r2SCAN+rVV10 predicts that a neutral Cd atom on In's site in bare InP (001) slab with a mixed-dimer 2×4 reconstruction (2.77 nm² cell) has a Bader charge of the Cd atom (in the top atomic layer) of 0.27 e, a Bader charge of the Cd atom (in the second atomic layer (a fourfold site next to one cation)) of 0.55 e, a Bader charge of the Cd atom (in the second atomic layer (a fourfold site next to two cations)) of 0.34 e, a Bader charge of the Cd atom (in the second atomic layer (a threefold site next to one cation)) of 0.44 e, a Bader charge of the Cd atom (in the fourth atomic layer) of 0.67 e and a Bader charge of the Cd atom (in the sixth atomic layer) of 0.63 e.